First-principles data

| Compound | Symmetry | Theory | Result |
|---|---|---|---|
| MnAcGe | P4/nmm, No. 129 | r²SCAN | gain of a non-collinear order over the lowest collinear one 0.0 meV per magnetic atom; gain of a non-collinear order with the crystal held 0.0 meV per magnetic atom; gain of a non-coplanar order over the lowest flat or collinear one 0.0 meV per magnetic atom; gain of the lowest order found, collinear or not, over the try's own 0.0 meV per magnetic atom; net moment per magnetic atom with spins free to turn 0.00 μB; magnetisation with spins free to turn 0.00 T |
| Ni6MnV | P4/mmm, No. 123 | r2SCAN+rVV10 | gain of a non-collinear order over the lowest collinear one 0.0 meV per magnetic atom; gain of a non-collinear order with the crystal held 0.0 meV per magnetic atom; gain of a non-coplanar order over the lowest flat or collinear one 0.0 meV per magnetic atom; gain of the lowest order found, collinear or not, over the try's own 0.0 meV per magnetic atom; net moment per magnetic atom with spins free to turn 5.17 μB; magnetisation with spins free to turn 0.69 T |
| Fe2O3 | C2/c, No. 15 | r2SCAN+U+rVV10 | gain of a non-collinear order over the lowest collinear one 0.0 meV per magnetic atom; gain of a non-collinear order with the crystal held 0.0 meV per magnetic atom; gain of a non-coplanar order over the lowest flat or collinear one 0.0 meV per magnetic atom; gain of the lowest order found, collinear or not, over the try's own 0.0 meV per magnetic atom; net moment per magnetic atom with spins free to turn 0.00 μB; magnetisation with spins free to turn 0.00 T |
| GaMn2ThGe | P4/nmm, No. 129 | LDA | gain of a non-collinear order over the lowest collinear one 9.4 meV per magnetic atom; gain of a non-collinear order with the crystal held 14.1 meV per magnetic atom; gain of the lowest order found, collinear or not, over the try's own 9.4 meV per magnetic atom; angle between the nearest spins that lie on no one line 117 °; net moment per magnetic atom with spins free to turn 0.00 μB; magnetisation with spins free to turn 0.00 T |
| ZrCu2F10 | P-6m2, No. 187 | r²SCAN | gain of a non-collinear order over the lowest collinear one 10.8 meV per magnetic atom; gain of a non-collinear order with the crystal held 15.2 meV per magnetic atom; gain of a non-coplanar order over the lowest flat or collinear one 0.0 meV per magnetic atom; gain of the lowest order found, collinear or not, over the try's own 10.8 meV per magnetic atom; angle between the nearest spins that lie on no one line 120 °; net moment per magnetic atom with spins free to turn 0.00 μB |